We ran DFT (r2SCAN) on an O atom (bonded to 3 In and 1 Ga; 3.32 Å from the defect) at interstitial H (charge -1; as H on metal; nearest metals In at 1.8 Å, In at 1.9 Å, In at 2.6 Å, Zn at 3.2 Å and In at 3.6 Å) in a-InGaZnO<sub>4</sub> model prepared by cooling at 270 K/ps (remark: such values missed their lab check; a learned potential made the glass; usually not the lowest form at this charge) and found that its quadrupole coupling C_Q of ¹⁷O is -2.65 MHz and its field-gradient asymmetry η is 0.56.